First-principles data

Ca₉Sc₂O₁₂ in C2/m by hybrid DFT (HSE06) -> enthalpy of formation -3.13 eV atom⁻¹
YMn₂B₂C in I4/mmm by DFT (r2SCAN) -> enthalpy of formation -0.39 eV atom⁻¹
NiMn₃O₈·4H₂O in P1̄ by r²SCAN+rVV10 -> enthalpy of formation -1.36 eV atom⁻¹
diyttrium tritelluride (Y₂Te₃) in R3̄m by HSE06+D3 -> enthalpy of formation -1.61 eV atom⁻¹
Cs₂Pt₄Ge₃Si in Pnma by DFT (r2SCAN) -> enthalpy of formation -0.53 eV atom⁻¹
VO₂F·H₂O in P1 by r²SCAN+rVV10 -> enthalpy of formation -1.98 eV atom⁻¹
KSr₂Ni₂Ir₄Si₄As₂ in I4/mmm by DFT (r2SCAN) -> enthalpy of formation -0.69 eV atom⁻¹
Pd₄Sb in I4/m by DFT (r2SCAN) -> enthalpy of formation -0.34 eV atom⁻¹
Sc₄Hf₂C₄IBr in Pmma by DFT (r2SCAN) -> enthalpy of formation -1.05 eV atom⁻¹
TiV₂N₃ in P3̄m1 by DFT (r2SCAN) -> enthalpy of formation -1.49 eV atom⁻¹
Pr₂ZrS₅ in Pnma by DFT (r2SCAN) -> enthalpy of formation -2.21 eV atom⁻¹
MgHgSi2N4 in I-4 by DFT (r2SCAN) -> enthalpy of formation -0.84 eV atom⁻¹